First-principles data

formula, space group, case, theory, average distance from Nb to its 14 nearest neighbors [Å]
Ti6NbMoCu4, Pmmm, 2 + 2 superlattice, GGA-PBEsol, 2.898